Simulation summary

Zr2Cu2GeSiP2 in P-4m2 was studied in PET-MAD-S 1.6 (machine-learned potential), where its lowest optical phonon at the zone centre (negative if imaginary) equals 102.9 cm⁻¹.
Within r2SCAN, Ga5P4Sb in R3m (at 1.5 GPa) (remark: without LO-TO splitting) is found to have a highest zone-center phonon frequency of 389 cm⁻¹.
MgGaAlSe2STe in P1 was studied in r2SCAN, where its formation energy equals -0.99 eV per atom.
Within rev-vdW-DF2, InBi in P4/nmm (+2.4% equibiaxial strain in (001), other strain components zero) (remark: doubtful) is found to have a density of states within about 0.2 eV of the Fermi level of 0.327 states/eV per atom.